Computed values

formula & space group & system & theory & remark & result \\
\hline
4H-SiC & No. 186 & substitutional As on the Si site neighboring substitutional P on the C site (AsSi–PC), on the hexagonal site of C and the quasi-cubic site of Si, net spin 1 μB at charge +1 and 0 μB at charge 0 & HISS & one charge is never the lowest (negative U); the same atoms are lower as another defect; such values missed their lab check & vertical emission energy for recombination of a conduction band electron with the defect in charge state +1 0.15 eV; E_opt (vertical), electron photoionization to the conduction band from charge 0 1.63 eV; vertical emission energy for radiative hole capture at charge state 0 2.05 eV; vertical excitation energy from the VBM to the defect level, initial charge state +1 3.53 eV \\
amorphous oxide of Ga and Zn in the atomic ratio 1:5 & - & Zn atom (bonded to 4 O; 3.95 Å from the defect) at interstitial H (charge +1; as a hydroxyl; nearest metals Zn at 2.4 Å, Zn at 2.4 Å, Zn at 2.5 Å, Zn at 2.6 Å and Zn at 2.8 Å) & DFT-r2SCAN & not checked against measurements; a learned potential made the glass; includes a lasting rearrangement of the glass; without the cell's charged background, about 0.2 eV higher per unit of positive charge; with the core hole its sign may differ & Zn 1s binding energy shift without final-state effects, relative to the Zn average in the defect-free film 0.32 eV; initial-state Zn 1s core-level binding energy shift relative to the same atom in the defect-free structure -0.10 eV \\
amorphous InGaZnO4 (quenching rate = 3 K/ps) with one O atom replaced by F & - & mean over sites & DFT-HSE06 & a learned potential made the glass; not checked against measurements; some of the neutral vacancies are shallow in r2SCAN, and may ionise in a larger cell & Fermi level, counted upwards from the conduction band minimum, at which the ion takes two electrons and parts into a neutral O vacancy and a distant ion (charge +1) 0.63 eV \\
Mn substituting for Ir at the coincidence interface of IrAl(110) with Ta-terminated WC-type TaN(0001) & - & substituting on the most open Ir site, one solute atom per 1.14 nm², matched at 9:16 surface cells, rotated by 5.9°, TaN strained by -0.4% and -4.2% & DFT-r2SCAN & not checked against measurements; an idealized interface, with no sites tried inside the TaN & solute binding energy relative to a substitutional site in bulk IrAl, negative if bound 0.54 eV \\
Hf1 O4 Zr1 & No. 7 & substitutional C on the O site neighboring substitutional La on the Hf site (CO–LaHf), polar orthorhombic phase, Hf and Zr in alternate (001) planes, charge -1, on the O site with 2 Hf at 2.12 to 2.24 Å and 2 Zr at 2.15 to 2.26 Å & DFT-r2SCAN & such values missed their lab check & defect-induced change in the 1s binding energy of one oxygen atom 3.1 Å from the center of the defect (initial-state model, relative to the perfect crystal) -0.24 eV; initial-state O 1s ΔBE referenced to the defect-free host (1 atom, distance to defect center 3.2 Å, algebraic minimum over 2 nonequivalent sites at that distance) -0.44 eV; initial-state O 1s core-level binding energy shift relative to the pristine crystal for an atom 3.2 Å from the defect center (higher value of 2 inequivalent site types at that distance) -0.38 eV; defect-induced change in the 1s binding energy of one oxygen atom 3.3 Å from the center of the defect (initial-state model, relative to the perfect crystal) -0.17 eV; defect-induced change in the 1s binding energy of one oxygen atom 3.7 Å from the center of the defect (initial-state model, relative to the perfect crystal) -0.33 eV \\
amorphous indium gallium zinc oxide with an atomic ratio of In:Ga:Zn = 1:3:2 & - & hydroxyl's O at interstitial H (charge +1) & r2SCAN with half a core hole & such values missed their lab check; a learned potential made the glass; some sites include a lasting rearrangement of the glass & mean O K-edge XAS centroid shift for the 3 sites bonded to 1 In and 1 Zn, relative to the same atom in the defect-free structure 1.13 eV; mean O K-edge XAS centroid shift for the 5 sites bonded to 1 In and 2 Zn, relative to the same atom in the defect-free structure 1.34 eV \\
Langmuir–Hinshelwood step RuCl* + H* → Ru* + HCl* on the Al/Ru-terminated (110) face of RuAl & - & - & rev-vdW-DF2 & this method missed its lab check; the path's real top is probably higher; probably too high; only an estimate, as no saddle converged & E_TS − E_IS, with the reactants adsorbed separately as the initial state 2.39 eV \\
5-layer stack of BN in Ab Ca Bc Ca Ab stacking & - & sites lettered from the bottom, anions in capitals & optB86b-vdW & not checked against measurements; this method probably binds layers somewhat too strongly & interlayer binding energy E_b per interface 25.54 meV/Å² \\
bulk ZrF4 crystal & C2/c & etch reaction ZrF4(s) + 2 CH3COOH(g) → ZrF2(CH3COO)2(g) + 2 HF(g) & ωB97M-V//r2SCAN+rVV10 & only r2SCAN+rVV10 has a lab check's verdict & overall reaction energy per atom removed 2.75 eV \\
a shorted capacitor of wurtzite Al0.67Sc0.33N (0001) between Ti-ended TiN(111) electrodes & - & 8 cation planes thick, ordered alloy with zigzag chains of the rarer cation, rock-salt TiN strained to fit the film, abrupt single-domain model, with 1/3 H added for each outermost cation at its top interface, polarized away from the top interface & PBEsol with a finer k-mesh on r2SCAN+rVV10 geometries & not checked against measurements; the electrode is strained by up to 5.6%; includes any change in the interface's reconstruction & uncorrected ΔE_H vs. stoichiometric interface and H2 (0 K) -0.30 eV per H added \\
amorphous SiO2 surface with 4.1 fluorine atoms per square nanometer & - & etch step (*O)3SiF + CHF3(g) → (*O)2SiF2 + *OCHF2 (CHF3 breaking the Si-O back bond), at the Si that starts bonded to F at 1.56, O at 1.61, O at 1.62 and O at 1.64 Å, whose 1.64 Å bond breaks, 1.45 nm² cell & HSE06-D3(BJ)//r2SCAN+rVV10 & not checked against measurements; one patch of a glass that a learned potential made; one site of one small amorphous model; the surface is metastable, as it has a lower form & energy change on adsorption of the intact reactant (negative if bound) -0.31 eV; relative energy of the product (separated reactants = 0) -1.26 eV; reaction energy ΔE at the best site identified (product minus isolated reactants) -1.32 eV \\
amorphous In-Ga oxide (In:Ga = 1:1) & - & O atom (bonded to 3 In and 1 Ga; to 2 In and 1 Ga without the defect; 3.65 Å from the defect) at an O vacancy (charge +2; the missing O was bonded to 3 In and 1 Ga; nearest metals In at 2.4 Å, In at 2.4 Å, Ga at 2.5 Å, In at 2.6 Å and Ga at 3.1 Å) & HSE06 on r2SCAN geometries & such values missed their lab check; a learned potential made the glass; includes a lasting rearrangement of the glass & ¹⁷O C_Q -2.25 MHz \\